Calculated properties

PET-OMat-S (machine-learned potential) gives ScTiPt2 [P4/mmm, no. 123] a lowest optical-branch frequency at the BZ center (negative for an imaginary mode) of 66.23 cm⁻¹.